Relaxed structures from a DFT study of an extra F atom in amorphous Ta50N32O18

They can include metastable forms, forms that only their symmetry keeps from distorting, and reference structures, such as a clean host or a free molecule. Many lattices were held, and may come from another functional. Learned potentials proposed many of the starting structures, and made any amorphous part.

A cell of the glass after its guest was taken out (36 N, 20 O and 56 Ta atoms), relaxed in r2SCAN:
112
Lattice="10.8129 0.0609 -0.1128 0.0621 11.2094 0.1189 -0.1143 0.1203 11.2082" pbc="T T T"
N 6.334 6.31 0.031
Ta 2.35 3.581 0.13
Ta 7.174 8.324 0.243
N 3.61 8.825 0.33
Ta 7.673 2.555 0.44
N 9.151 5.921 0.393
O 10.284 9.007 0.62
Ta 9.583 11.059 0.573
Ta 1.625 9.227 0.708
N 3.675 5.392 0.755
O 9.689 1.929 0.851
Ta 10.275 4.062 0.86
Ta 4.939 1.934 0.978
Ta 4.738 7.332 1.154
O 6.421 10.117 1.165
O 0.676 10.964 1.212
N 6.06 3.691 1.425
Ta 1.823 6.104 1.442
Ta 2.15 0.937 1.527
Ta 4.287 10.38 1.555
Ta 7.338 5.416 1.675
Ta 9.973 7.471 1.831
O 8.224 8.485 1.949
N 3.124 2.748 2.072
N 8.59 3.746 2.265
N 1.22 7.892 2.385
Ta 6.886 0.274 2.531
O 9.02 11.156 2.473
N 0.016 5.39 2.594
Ta 4.384 4.369 2.708
O 0.82 1.61 2.909
N 5.398 6.247 2.857
N 4.558 8.734 2.932
Ta 9.667 1.988 2.996
Ta 1.28 3.651 3.067
Ta 6.826 2.873 3.236
Ta 6.652 8.002 3.245
N 3.275 11.123 3.256
N 2.705 5.455 3.447
N 8.04 6.258 3.404
Ta 2.325 9.247 3.519
O 10.087 7.958 3.769
Ta 3.999 1.719 3.879
Ta 9.419 4.628 4.07
Ta 0.99 6.595 4.214
Ta 3.884 7.161 4.251
N 6.008 1.18 4.427
Ta 4.995 10.294 4.381
Ta 6.266 5.499 4.6
O 1.098 10.087 4.745
O 10.099 1.364 4.91
O 2.235 2.447 4.885
N 7.581 3.893 5.102
N 0.669 4.689 5.062
Ta 8.719 7.187 5.133
Ta 2.96 4.544 5.493
Ta 7.679 9.659 5.607
N 3.944 0.424 5.673
Ta 5.72 3.101 5.801
Ta 0.313 2.873 5.869
Ta 0.505 8.661 5.895
Ta 8.566 2.32 5.957
N 4.473 6.034 6.016
N 9.394 8.889 6.249
O 8.046 0.265 6.335
N 5.784 9.834 6.318
Ta 5.914 7.688 6.442
Ta 5.952 0.667 6.657
Ta 3.087 1.901 6.828
Ta 3.635 9.833 6.778
Ta 7.817 5.091 6.949
Ta 0.071 5.763 6.881
Ta 2.95 6.965 7.18
N 1.887 8.868 7.294
O 10.789 11.201 7.491
N 0.896 2.289 7.769
N 5.011 2.318 7.757
Ta 4.862 4.645 7.858
N 6.376 6.129 8.011
Ta 9.046 7.763 7.975
N 4.443 8.395 7.969
O 8.832 1.852 8.073
N 3.075 0.242 8.186
Ta 1.878 4.109 8.248
Ta 9.198 11.004 8.295
N 9.367 5.656 8.408
Ta 9.886 3.548 8.468
N 1.401 6.204 8.512
O 6.819 0.422 8.57
Ta 6.966 2.618 8.75
Ta 0.897 8.274 8.997
O 9.907 9.322 8.979
Ta 1.273 0.717 9.126
Ta 5.455 7.34 9.336
Ta 3.853 2.018 9.553
N 3.483 4.171 9.571
O 7.757 7.594 9.671
Ta 3.761 9.801 9.673
O 10.102 0.524 9.854
Ta 7.654 5.467 9.881
N 1.641 10.014 9.914
Ta 2.967 6.243 9.968
O 5.785 9.316 10.024
N 8.525 3.587 10.084
N 0.472 3.933 10.12
Ta -0.065 5.966 10.296
Ta 6.495 0.27 10.571
N 4.451 0.367 10.729
N 1.96 1.667 10.711
O 8.123 10.201 10.722
Ta 5.123 4.564 10.792
N 1.365 7.41 10.87

A cell of the glass after its guest was taken out (36 N, 20 O and 56 Ta atoms), relaxed in r2SCAN:
112
Lattice="10.8129 0.0609 -0.1128 0.0621 11.2094 0.1189 -0.1143 0.1203 11.2082" pbc="T T T"
N 6.355 6.313 0.044
Ta 2.347 3.612 0.13
Ta 7.144 8.349 0.238
Ta 7.641 2.513 0.359
N 9.148 5.951 0.37
N 3.594 8.814 0.365
Ta 9.599 11.034 0.441
O 10.278 9.012 0.585
O 9.741 1.986 0.718
Ta 1.604 9.242 0.703
Ta 10.267 4.105 0.788
N 3.671 5.384 0.784
Ta 4.949 1.921 1.173
Ta 4.729 7.312 1.179
O 6.448 10.148 1.159
O 0.685 10.994 1.179
Ta 1.833 6.133 1.446
Ta 2.168 0.921 1.479
N 6.096 3.681 1.475
Ta 4.318 10.391 1.545
Ta 7.388 5.382 1.685
Ta 9.953 7.488 1.845
O 8.206 8.49 1.936
N 3.1 2.72 2.102
N 8.695 3.756 2.336
O 9.18 11.178 2.348
N 1.196 7.912 2.377
N 10.803 5.546 2.47
Ta 7.031 0.21 2.597
Ta 9.833 2.019 2.745
Ta 4.359 4.286 2.81
N 5.34 6.217 2.881
N 4.508 8.698 2.901
O 0.997 1.621 3.121
Ta 1.3 3.8 3.078
Ta 6.943 2.898 3.226
Ta 6.634 7.98 3.235
N 3.32 11.139 3.259
N 8.067 6.273 3.403
N 2.687 5.506 3.467
Ta 2.283 9.262 3.507
O 10.061 8.03 3.762
O 8.419 1.593 4.018
Ta 9.462 4.678 4.117
Ta 2.974 1.742 4.195
Ta 0.947 6.664 4.227
Ta 3.861 7.18 4.269
Ta 4.946 10.225 4.367
N 6.49 0.288 4.502
Ta 6.294 5.504 4.58
O 0.991 10.12 4.643
N 7.608 3.915 5.081
N 0.651 4.732 5.076
Ta 8.72 7.243 5.145
Ta 2.917 4.557 5.477
Ta 7.648 9.775 5.533
N 4.179 0.673 5.62
O 1.65 1.274 5.632
Ta 5.639 3.14 5.727
Ta 0.497 8.743 5.89
Ta 8.567 2.321 5.992
Ta 0.467 2.891 5.957
N 4.492 6.05 6.028
N 9.376 8.942 6.239
N 5.779 9.793 6.34
O 8.302 0.286 6.35
Ta 5.965 7.677 6.43
Ta 6.061 0.642 6.591
Ta 3.708 9.885 6.746
Ta 7.855 5.095 6.924
Ta 0.083 5.817 6.884
Ta 3.065 1.891 7.01
Ta 2.963 7.003 7.153
N 1.922 8.919 7.263
O 0.143 11.125 7.606
N 5.082 2.408 7.784
Ta 4.897 4.645 7.813
N 0.914 2.345 7.925
N 4.441 8.364 7.922
N 6.419 6.125 7.986
Ta 9.031 7.788 7.959
O 8.892 1.888 8.067
N 3.241 0.107 8.229
Ta 9.327 11.03 8.234
Ta 1.918 4.149 8.299
N 9.378 5.694 8.404
O 6.888 0.431 8.517
Ta 9.934 3.581 8.478
N 1.43 6.249 8.511
Ta 7.031 2.635 8.709
Ta 0.922 8.297 8.975
O 9.902 9.326 8.969
Ta 1.421 0.72 9.13
Ta 5.504 7.314 9.325
Ta 4.017 2.063 9.633
N 3.528 4.221 9.595
Ta 3.662 9.521 9.643
O 7.733 7.614 9.654
O 10.177 0.559 9.803
Ta 7.651 5.478 9.858
N 1.615 9.997 9.928
Ta 2.978 6.299 9.98
O 5.719 9.293 10.022
N 8.547 3.605 10.064
N 0.496 3.985 10.118
Ta 10.736 6.07 10.162
Ta 6.504 0.318 10.513
N 2.064 1.703 10.714
O 8.098 10.18 10.674
N 4.528 0.482 10.864
Ta 5.127 4.574 10.852
N 1.33 7.425 10.883

A cell of the glass with one added F atom (1 F, 36 N, 20 O and 56 Ta atoms), relaxed in r2SCAN:
113
Lattice="10.8129 0.0609 -0.1128 0.0621 11.2094 0.1189 -0.1143 0.1203 11.2082" pbc="T T T"
N 6.3 6.3 0.004
Ta 2.318 3.62 0.113
Ta 7.16 8.281 0.214
N 3.613 8.82 0.311
N 9.127 5.954 0.391
Ta 7.668 2.528 0.456
O 10.292 9.026 0.607
Ta 9.595 11.06 0.58
N 3.646 5.376 0.75
Ta 1.624 9.234 0.683
Ta 10.24 4.091 0.828
O 9.72 1.932 0.858
Ta 4.944 1.902 1.025
Ta 4.712 7.312 1.145
O 6.394 10.052 1.11
O 0.69 10.969 1.248
Ta 2.15 0.96 1.439
Ta 1.83 6.144 1.437
N 6.043 3.658 1.49
Ta 4.272 10.386 1.515
Ta 7.291 5.386 1.692
Ta 9.956 7.475 1.806
O 8.205 8.471 1.914
N 3.13 2.734 2.042
N 8.585 3.758 2.271
Ta 7.014 0.18 2.429
N 1.2 7.909 2.372
N 10.766 5.528 2.482
O 9.141 11.125 2.513
Ta 4.35 4.278 2.824
N 5.337 6.193 2.85
N 4.552 8.741 2.888
Ta 9.701 2.029 2.997
O 1.081 1.659 3.084
Ta 1.24 3.78 3.059
Ta 6.63 7.951 3.222
N 3.306 11.132 3.232
Ta 6.897 2.784 3.252
N 2.672 5.496 3.447
N 7.977 6.234 3.44
Ta 2.297 9.27 3.493
O 10.035 7.969 3.747
Ta 3.037 1.778 4.129
Ta 9.378 4.637 4.092
Ta 0.928 6.643 4.225
Ta 3.877 7.213 4.232
Ta 5.017 10.337 4.307
N 6.724 0.543 4.384
Ta 6.203 5.476 4.622
O 0.974 10.091 4.608
O 10.009 1.379 4.882
N 7.486 3.866 5.143
N 0.625 4.701 5.068
Ta 8.683 7.228 5.151
Ta 7.681 9.908 5.34
Ta 2.89 4.557 5.442
N 4.345 0.814 5.548
O 1.766 1.207 5.584
Ta 5.568 3.043 5.715
Ta 0.417 2.804 5.864
Ta 0.459 8.745 5.869
Ta 8.557 2.339 6
N 4.476 6.08 6.011
N 9.313 8.962 6.171
N 5.902 9.846 6.244
Ta 5.93 7.727 6.37
O 8.2 0.279 6.472
Ta 6.123 0.688 6.687
Ta 3.73 9.913 6.696
Ta 3.05 1.946 6.943
Ta 0.063 5.788 6.858
Ta 7.787 5.087 6.96
Ta 2.962 7.028 7.133
N 1.919 8.943 7.216
O 0.021 11.142 7.675
N 5.065 2.401 7.818
Ta 4.843 4.635 7.794
N 0.858 2.348 7.861
N 4.476 8.465 7.878
N 6.359 6.138 7.991
Ta 9.064 7.791 7.998
N 3.152 0.175 8.137
O 8.867 1.879 8.136
F 7.781 9.546 8.116
Ta 1.871 4.148 8.262
N 9.36 5.703 8.398
Ta 9.242 11.012 8.397
Ta 9.905 3.59 8.467
N 1.422 6.245 8.471
O 6.77 0.55 8.629
Ta 7.023 2.696 8.759
Ta 0.949 8.288 8.936
O 9.988 9.306 9.02
Ta 1.334 0.713 9.081
Ta 5.404 7.306 9.289
Ta 3.886 2.034 9.596
N 3.485 4.198 9.573
Ta 3.752 9.749 9.631
O 7.787 7.56 9.663
O 10.158 0.546 9.886
Ta 7.645 5.467 9.891
Ta 2.973 6.272 9.946
N 1.668 10.005 9.896
O 5.762 9.248 10.013
N 8.565 3.62 10.141
N 0.472 3.998 10.117
Ta 10.733 6.072 10.176
Ta 6.512 0.261 10.587
N 4.475 0.358 10.69
N 1.98 1.711 10.672
O 8.15 10.212 10.686
Ta 5.109 4.542 10.824
N 1.361 7.43 10.846

A cell of the glass with one added F atom (1 F, 36 N, 20 O and 56 Ta atoms), relaxed in r2SCAN:
113
Lattice="11.3117 -0.0504 -0.1958 -0.054 11.1777 -0.075 -0.2001 -0.0748 10.9276" pbc="T T T"
N 8.028 3.354 0.061
N 6.974 6.156 0.283
O 3.619 0.722 0.374
Ta 3.804 4.565 0.414
N 1.389 6.622 0.431
Ta 9.709 2.156 0.516
O 0.49 9.313 0.576
Ta 10.838 7.261 0.721
Ta 9.868 10.058 0.675
N 5.524 3.812 0.846
Ta 8.951 5.122 1.001
Ta 0.442 4.442 1.131
N 4.268 6.576 1.062
O 0.359 2.425 1.15
Ta 7.531 7.987 1.182
O 8.013 1.09 1.273
Ta 6.568 10.627 1.387
N 2.995 9.449 1.499
Ta 7.022 2.804 1.795
N 2.398 4.352 1.775
O 10.351 0.493 1.971
Ta 3.665 0.168 2.124
N 9.229 6.955 2.138
Ta 4.65 8.439 2.117
N 8.38 9.748 2.136
O 5.588 1.153 2.245
Ta 2.44 6.474 2.167
Ta 5.716 5.538 2.267
F 3.318 2.227 2.587
Ta 1.153 9.079 2.639
O 1.679 0.098 2.74
N 7.652 4.646 2.714
Ta 0.393 1.772 3.105
N 6.628 7.343 3.072
Ta 9.771 8.597 3.293
Ta 8.81 0.477 3.361
Ta 9.442 3.598 3.437
N 0.212 3.774 3.531
Ta 3.569 4.15 3.457
N 7.795 2.198 3.829
Ta 0.119 5.806 3.992
Ta 6.83 9.32 3.967
N 2.289 5.744 4.081
Ta 8.335 6.263 4.077
N 0.068 9.777 4.248
O 3.877 0.23 4.276
N 4.777 8.707 4.288
Ta 5.978 1.203 4.371
Ta 6.557 3.92 4.435
O 1.803 1.858 4.583
Ta 2.882 7.795 4.602
N 8.741 10.031 4.564
O 4.664 2.909 4.686
Ta 1.88 10.734 4.771
Ta 5.585 6.688 4.916
N 10.083 7.157 4.98
Ta 10.352 11.045 5.368
Ta 0.312 2.907 5.658
Ta 0.408 8.343 5.847
Ta 8.577 2.232 5.862
N 7.386 6.999 5.924
Ta 4.595 10.221 5.899
Ta 3.222 2.005 6.041
N 5.775 4.852 6.103
Ta 2.179 5.192 6.066
N 3.825 6.708 6.104
Ta 8.654 8.688 6.111
N 6.607 9.562 6.087
N 5.192 1.046 6.321
O 0.826 10.341 6.538
N 10.513 1.616 6.605
Ta 10.648 5.632 6.575
O 8.952 10.737 6.921
Ta 5.678 2.936 7.034
Ta 7.665 5.146 7.033
N 0.691 4.21 7.247
Ta 6.88 0.179 7.274
N 3.482 3.686 7.262
O 9.143 3.765 7.306
Ta 4.545 5.497 7.624
Ta 2.831 7.82 7.605
Ta 6.216 8.189 7.588
N 0.595 7.338 7.705
Ta 2.251 0.095 7.865
N 9.276 6.19 8
N 8.191 8.526 8.198
Ta 10.138 0.684 8.458
Ta 1.857 3.014 8.479
N 6.341 6.201 8.517
Ta 10.293 8.131 8.544
O 10.733 9.967 8.58
Ta 7.924 2.565 8.709
O 0.893 1.239 8.824
N 2.44 9.585 8.896
Ta 4.536 9.956 8.858
O 7.951 0.438 9.083
N 5.819 2.524 9.064
Ta 9.967 4.574 9.268
N 9.863 2.488 9.434
Ta 1.135 6.118 9.36
O 4.442 5.104 9.616
Ta 8.066 6.775 9.564
N 2.931 7.068 9.597
Ta 4.335 1.358 9.726
Ta 7.326 9.701 9.718
Ta 6.419 4.423 9.867
O 3.089 2.946 10.043
N 0.683 4.234 10.012
Ta 4.958 7.152 10.139
O 5.673 10.93 10.37
O 10.126 0.334 10.501
N 9.023 8.355 10.602
Ta 2.167 8.62 10.582

A cell of the glass after its guest was taken out (36 N, 20 O and 56 Ta atoms), relaxed in r2SCAN:
112
Lattice="11.3117 -0.0504 -0.1958 -0.054 11.1777 -0.075 -0.2001 -0.0748 10.9276" pbc="T T T"
N 8.037 3.365 0.05
N 6.962 6.162 0.286
O 3.581 0.818 0.474
Ta 9.713 2.157 0.519
Ta 3.795 4.579 0.475
N 1.347 6.449 0.489
O 0.497 9.296 0.586
Ta 10.851 7.235 0.733
Ta 9.869 10.048 0.668
N 5.525 3.818 0.855
Ta 8.954 5.131 1.006
O 0.374 2.409 1.117
N 4.258 6.595 1.076
Ta 0.449 4.443 1.174
Ta 7.527 7.993 1.181
O 8.005 1.09 1.254
Ta 6.588 10.634 1.368
N 2.997 9.389 1.455
Ta 7.037 2.815 1.786
N 2.456 4.183 1.898
O 10.352 0.491 1.97
Ta 3.69 0.018 2.131
N 9.219 6.963 2.134
Ta 4.683 8.412 2.142
N 8.39 9.754 2.133
O 5.538 1.16 2.245
Ta 2.438 6.481 2.2
Ta 5.734 5.551 2.257
Ta 1.155 9.079 2.641
O 1.691 0.107 2.7
N 7.662 4.65 2.712
Ta 0.405 1.788 3.067
N 6.623 7.357 3.08
Ta 9.775 8.599 3.295
Ta 8.821 0.483 3.366
Ta 9.448 3.599 3.422
N 0.203 3.793 3.525
Ta 3.579 4.276 3.55
N 7.802 2.2 3.818
Ta 0.111 5.82 4.012
Ta 6.839 9.34 3.977
N 2.263 5.799 4.12
Ta 8.337 6.261 4.08
O 3.892 0.21 4.201
Ta 5.989 1.184 4.34
N 4.785 8.71 4.3
N 0.083 9.784 4.253
O 1.948 1.967 4.4
Ta 6.563 3.911 4.429
O 4.632 2.839 4.451
Ta 2.889 7.808 4.622
N 8.761 10.025 4.569
Ta 1.876 10.814 4.757
Ta 5.589 6.683 4.915
N 10.077 7.17 5.003
Ta 10.369 11.064 5.368
Ta 0.378 2.855 5.625
Ta 8.592 2.273 5.857
N 7.375 6.994 5.931
Ta 0.421 8.35 5.86
Ta 4.611 10.245 5.883
Ta 3.248 2.087 6.002
N 5.724 4.796 6.084
Ta 2.155 5.226 6.111
N 3.854 6.728 6.134
Ta 8.667 8.674 6.115
N 6.619 9.569 6.082
N 5.216 1.055 6.274
O 0.857 10.338 6.53
N 10.504 1.627 6.595
Ta 10.618 5.576 6.571
O 8.975 10.7 6.927
Ta 7.64 5.142 7.026
Ta 5.698 2.908 7.089
Ta 6.955 0.194 7.236
N 0.689 4.176 7.23
N 3.481 3.684 7.306
O 9.141 3.783 7.315
Ta 4.542 5.48 7.638
Ta 2.832 7.799 7.625
Ta 6.209 8.194 7.575
N 0.577 7.31 7.714
Ta 2.291 0.159 7.813
N 9.262 6.188 8.001
N 8.177 8.521 8.204
Ta 10.153 0.683 8.45
Ta 1.86 3.014 8.504
N 6.323 6.208 8.519
Ta 10.286 8.118 8.554
O 10.727 9.954 8.592
Ta 7.913 2.559 8.733
O 0.88 1.233 8.802
N 2.411 9.622 8.846
Ta 4.512 9.958 8.836
O 7.945 0.428 9.076
N 5.805 2.512 9.12
Ta 9.961 4.566 9.27
N 9.859 2.477 9.43
Ta 1.113 6.096 9.382
O 4.405 5.114 9.64
Ta 8.051 6.772 9.568
N 2.878 7.092 9.638
Ta 7.296 9.697 9.71
Ta 4.295 1.383 9.779
Ta 6.392 4.428 9.883
N 0.669 4.207 10.005
O 3.072 2.969 10.082
Ta 4.928 7.157 10.127
O 5.632 10.929 10.362
O 10.11 0.327 10.5
Ta 2.129 8.682 10.509
N 9.028 8.346 10.603

A cell of the glass with one added F atom (1 F, 36 N, 20 O and 56 Ta atoms), relaxed in r2SCAN:
113
Lattice="11.3117 -0.0504 -0.1958 -0.054 11.1777 -0.075 -0.2001 -0.0748 10.9276" pbc="T T T"
N 7.96 3.325 -0.002
N 6.851 6.17 0.276
Ta 9.615 2.13 0.51
Ta 3.612 4.688 0.491
N 1.331 6.1 0.517
O 0.511 9.465 0.536
Ta 9.872 10.014 0.644
N 5.388 3.648 0.723
Ta 10.945 7.161 0.753
O 3.467 1.126 0.867
O 0.314 2.328 1.014
Ta 8.885 5.12 0.958
N 4.188 6.661 1.085
Ta 0.375 4.362 1.203
Ta 7.517 7.956 1.169
O 7.991 1.03 1.262
N 3.012 9.484 1.394
Ta 6.568 10.593 1.417
Ta 6.958 2.753 1.763
N 2.369 4.076 1.909
O 10.362 0.412 1.989
N 9.201 6.942 2.081
N 8.396 9.703 2.133
Ta 5.634 5.46 2.166
Ta 2.387 6.465 2.246
Ta 4.584 8.401 2.206
Ta 3.691 0.026 2.304
O 5.548 1.102 2.372
Ta 1.165 9.041 2.547
N 7.584 4.601 2.651
O 1.676 0.085 2.851
Ta 0.443 1.778 2.941
N 6.549 7.277 3.022
Ta 9.393 3.569 3.335
Ta 9.771 8.546 3.291
Ta 8.791 0.426 3.359
N 0.118 3.798 3.424
Ta 3.434 4.164 3.593
N 7.772 2.17 3.801
Ta 0.09 5.786 4.024
Ta 8.289 6.213 4.032
Ta 6.827 9.264 3.967
O 2.057 2.328 4.138
N 2.246 5.786 4.154
N 0.076 9.685 4.229
N 4.789 8.669 4.336
O 3.798 0.257 4.383
Ta 6.005 1.168 4.445
Ta 6.516 3.893 4.393
O 4.643 2.814 4.518
N 8.751 9.967 4.579
Ta 2.859 7.814 4.668
Ta 5.541 6.608 4.867
Ta 1.861 10.534 4.85
N 10.021 7.105 4.979
Ta 10.358 11.06 5.331
Ta 0.39 2.834 5.487
Ta 8.592 2.288 5.828
Ta 3.161 1.999 5.882
N 7.304 6.969 5.919
Ta 0.33 8.272 5.913
Ta 4.626 10.206 5.934
N 5.686 4.766 6.073
Ta 2.116 5.227 6.133
Ta 8.655 8.597 6.105
N 6.621 9.545 6.09
N 3.885 6.765 6.204
N 5.217 0.975 6.424
N 10.491 1.635 6.521
Ta 10.528 5.488 6.523
O 0.727 10.267 6.578
Ta 5.66 2.871 7.048
Ta 7.582 5.135 6.997
O 9.108 10.595 6.967
Ta 7.196 0.174 7.119
N 0.626 4.131 7.158
N 3.452 3.605 7.257
O 9.114 3.797 7.278
Ta 4.479 5.414 7.649
Ta 6.147 8.179 7.57
Ta 2.176 0.148 7.698
N 0.584 7.242 7.721
Ta 2.809 7.808 7.656
N 9.189 6.188 7.964
N 8.124 8.52 8.206
Ta 10.124 0.773 8.422
Ta 1.794 3.063 8.369
N 6.261 6.21 8.473
Ta 10.223 7.91 8.6
F 10.804 9.895 8.65
Ta 7.832 2.533 8.711
N 2.364 9.606 8.707
O 0.831 1.241 8.759
Ta 4.422 10.059 8.949
O 7.939 0.385 9.019
O 3.576 0.707 9.131
N 5.767 2.503 9.076
Ta 9.898 4.573 9.235
N 9.777 2.47 9.387
Ta 1.092 6.04 9.4
Ta 7.977 6.773 9.569
O 4.357 5.169 9.659
N 2.787 7.165 9.697
Ta 7.21 9.669 9.715
N 0.521 4.151 9.895
Ta 6.327 4.451 9.86
O 2.968 3.071 10.052
Ta 4.829 7.213 10.113
O 10.037 0.287 10.449
Ta 4.478 1.892 10.428
O 5.623 10.998 10.422
Ta 2.115 8.831 10.482
N 9.059 8.303 10.603

A cell of the glass after its guest was taken out (36 N, 20 O and 56 Ta atoms), relaxed in r2SCAN:
112
Lattice="11.3117 -0.0504 -0.1958 -0.054 11.1777 -0.075 -0.2001 -0.0748 10.9276" pbc="T T T"
N 7.938 3.316 0.031
Ta 10.432 10.067 0.142
N 6.87 6.173 0.308
Ta 3.606 4.698 0.512
N 1.242 6.072 0.523
O 1.006 10.26 0.474
Ta 9.585 2.055 0.56
N 5.363 3.667 0.748
Ta 10.887 7.177 0.702
O 3.467 1.194 0.937
Ta 8.867 5.113 0.982
O 0.266 2.278 1.055
N 4.167 6.66 1.105
Ta 0.342 4.324 1.244
Ta 7.497 8 1.177
O 7.91 1.033 1.294
N 3.157 9.524 1.449
Ta 6.491 10.601 1.416
O 10.278 0.271 1.725
Ta 6.908 2.766 1.79
N 2.344 4.106 1.91
N 9.197 6.972 2.085
Ta 5.629 5.48 2.213
Ta 2.319 6.483 2.231
N 8.169 9.684 2.238
Ta 4.594 8.341 2.279
Ta 3.737 0.082 2.354
O 5.54 1.151 2.434
Ta 1.23 9.143 2.466
N 7.577 4.614 2.685
O 1.693 0.09 2.921
Ta 0.366 1.667 2.986
N 6.543 7.292 3.062
Ta 8.774 0.408 3.239
Ta 9.738 8.641 3.203
Ta 9.353 3.547 3.356
N 0.074 3.746 3.429
Ta 3.398 4.15 3.61
N 7.748 2.149 3.821
Ta 0.041 5.754 4.028
Ta 8.29 6.263 4.046
Ta 6.798 9.291 4.016
O 2.036 2.333 4.117
N 2.207 5.795 4.137
N 0.088 9.655 4.174
O 3.786 0.276 4.443
Ta 6.51 3.912 4.423
N 4.765 8.67 4.395
Ta 6.014 1.163 4.508
O 4.638 2.823 4.556
N 8.76 10 4.556
Ta 2.842 7.809 4.671
Ta 5.535 6.615 4.943
N 10.006 7.157 4.943
Ta 1.85 10.512 4.885
Ta 10.376 11.088 5.245
Ta 0.4 2.852 5.479
Ta 8.572 2.274 5.834
Ta 3.137 1.997 5.882
N 7.327 6.983 5.937
Ta 0.291 8.288 5.939
Ta 4.615 10.211 5.97
N 5.692 4.78 6.11
Ta 2.118 5.2 6.115
Ta 8.655 8.641 6.1
N 6.621 9.566 6.133
N 3.81 6.721 6.2
N 5.216 0.975 6.481
N 10.493 1.626 6.503
Ta 10.559 5.542 6.584
O 0.658 10.271 6.601
O 9.105 10.622 6.907
Ta 7.598 5.136 7.022
Ta 5.644 2.878 7.072
Ta 7.184 0.169 7.19
N 0.616 4.153 7.184
N 3.452 3.614 7.267
O 9.103 3.762 7.324
Ta 6.161 8.186 7.617
Ta 2.14 0.138 7.713
Ta 4.475 5.428 7.667
Ta 2.782 7.812 7.689
N 0.554 7.267 7.762
N 9.215 6.175 8.022
N 8.157 8.524 8.207
Ta 10.137 0.759 8.364
Ta 1.79 3.08 8.382
N 6.286 6.206 8.508
Ta 7.834 2.516 8.738
Ta 10.214 8.032 8.665
N 2.347 9.602 8.71
O 0.816 1.274 8.757
Ta 4.395 10.094 8.959
O 10.505 10.068 9.034
O 7.997 0.357 9.075
O 3.533 0.734 9.146
N 5.774 2.514 9.104
Ta 9.875 4.502 9.27
Ta 1.076 6.031 9.419
N 9.763 2.356 9.48
Ta 8.013 6.79 9.588
O 4.371 5.177 9.678
N 2.761 7.156 9.731
Ta 7.142 9.66 9.724
N 0.507 4.123 9.903
Ta 6.341 4.469 9.886
O 2.972 3.091 10.062
Ta 4.821 7.216 10.13
Ta 4.464 1.886 10.438
O 5.573 11.055 10.448
Ta 2.206 8.892 10.557
N 8.963 8.432 10.658

A cell of the glass after its guest was taken out (36 N, 20 O and 56 Ta atoms), relaxed in r2SCAN:
112
Lattice="11.3117 -0.0504 -0.1958 -0.054 11.1777 -0.075 -0.2001 -0.0748 10.9276" pbc="T T T"
N 8.017 3.36 0.024
N 6.919 6.18 0.275
O 3.579 0.861 0.537
Ta 9.69 2.157 0.521
Ta 3.756 4.598 0.505
N 1.301 6.251 0.542
O 0.5 9.367 0.57
Ta 9.864 10.047 0.664
N 5.511 3.821 0.828
Ta 10.911 7.229 0.783
Ta 8.925 5.154 0.982
O 0.374 2.382 1.064
N 4.244 6.612 1.087
Ta 0.407 4.426 1.225
Ta 7.527 7.99 1.177
O 8.008 1.086 1.259
N 3.009 9.455 1.396
Ta 6.592 10.635 1.377
Ta 7.023 2.82 1.768
N 2.424 4.143 1.903
O 10.391 0.474 1.988
N 9.203 6.977 2.106
N 8.397 9.752 2.136
Ta 3.689 0.041 2.19
Ta 5.706 5.539 2.249
Ta 2.446 6.467 2.225
Ta 4.633 8.42 2.182
O 5.541 1.159 2.279
Ta 1.18 9.057 2.6
N 7.649 4.651 2.69
O 1.724 0.127 2.817
Ta 0.476 1.827 3.005
N 6.607 7.349 3.063
Ta 9.789 8.592 3.301
Ta 8.84 0.479 3.363
Ta 9.444 3.609 3.368
N 0.173 3.845 3.468
Ta 3.495 4.214 3.593
N 7.821 2.208 3.808
Ta 0.123 5.842 4.033
Ta 6.858 9.334 3.956
N 2.274 5.819 4.148
Ta 8.333 6.255 4.06
O 2.078 2.327 4.234
N 0.112 9.742 4.245
O 3.858 0.249 4.317
N 4.821 8.714 4.328
Ta 6.031 1.192 4.354
Ta 6.557 3.915 4.416
O 4.668 2.842 4.466
N 8.789 10.02 4.569
Ta 2.892 7.832 4.656
Ta 1.928 10.609 4.847
Ta 5.591 6.674 4.899
N 10.065 7.147 5.008
Ta 10.403 11.072 5.35
Ta 0.407 2.859 5.555
Ta 8.624 2.312 5.841
Ta 3.276 2.007 5.931
N 7.368 6.985 5.925
Ta 0.396 8.326 5.899
Ta 4.664 10.233 5.916
N 5.73 4.787 6.083
Ta 2.154 5.265 6.14
Ta 8.685 8.649 6.105
N 6.657 9.579 6.077
N 3.904 6.774 6.18
N 5.295 1.014 6.306
N 10.519 1.636 6.549
Ta 10.593 5.551 6.58
O 0.83 10.315 6.568
O 9.058 10.653 6.931
Ta 7.625 5.141 7.04
Ta 5.692 2.891 7.075
Ta 7.141 0.208 7.171
N 0.702 4.161 7.177
N 3.487 3.647 7.265
O 9.152 3.799 7.31
Ta 4.522 5.446 7.641
Ta 6.201 8.191 7.564
N 0.573 7.291 7.746
Ta 2.822 7.781 7.657
Ta 2.318 0.181 7.792
N 9.25 6.19 8.014
N 8.165 8.521 8.2
Ta 10.184 0.687 8.443
Ta 1.869 3.015 8.468
N 6.289 6.217 8.51
Ta 10.274 8.102 8.576
O 10.735 9.937 8.635
Ta 7.884 2.548 8.728
O 0.864 1.235 8.77
N 2.415 9.621 8.767
Ta 4.5 9.934 8.896
O 7.963 0.409 9.053
N 5.78 2.483 9.116
Ta 9.935 4.552 9.271
N 9.823 2.465 9.415
Ta 1.087 6.063 9.426
O 4.354 5.125 9.644
Ta 8.017 6.773 9.562
N 2.807 7.139 9.704
Ta 7.28 9.688 9.713
Ta 4.236 1.424 9.814
Ta 6.349 4.432 9.882
N 0.619 4.176 9.955
O 3.029 2.992 10.087
Ta 4.869 7.167 10.116
O 5.627 10.941 10.34
O 10.085 0.33 10.498
Ta 2.094 8.792 10.474
N 9.04 8.332 10.606
